GeSbCl (space group Pnnm, #58)
functional: r2SCAN+D4
volume: 28.9 Å³/atom

Pb₂Ta₂O₇ (space group Ima2, #46)
functional: DD-r2SCANH with spin-orbit coupling
excess of the least direct gap over the band gap by DD-r2SCANH: 0.00 eV

TlBa2BiS4 (space group P2/c)
functional: r2SCAN+rVV10
formation energy: -1.46 eV/atom

NaH₃F₄ (space group R32, #155)
functional: r2SCAN meta-GGA
largest coupling of a longitudinal thickness vibration: 1.8 %
largest longitudinal piezoelectric strain coefficient: 11.6 pC/N
largest longitudinal piezoelectric stress coefficient: 0.15 C/m²
largest longitudinal piezoelectric voltage coefficient: 280.0 mV m/N
hydrostatic piezoelectric coefficient: 0.0 pC/N
largest piezoelectric shear coefficient: 23.8 pC/N

Ti₂CO (space group R3̄m, #166)
functional: r2SCAN, from the optical spectrum
plasma energy of the free electrons: 5.74 eV

spinel Li₂ZnCl₄
functional: HSE06, on the structure from r2SCAN+rVV10, of the electrons alone, at long wavelengths
birefringence in HSE06: 0.000
refractive index in HSE06: 1.719

CsB₃O₅ (space group P4₁, #76), temperature: 300
functional: Boltzmann equation in r2SCAN
mean width of the phonons, as a share of their frequency, at 300 K by the Boltzmann equation in r2SCAN: 22.8 %

Sr3CaSn16 (space group Imm2)
functional: r2SCAN meta-GGA
volume: 28.6 Å³/atom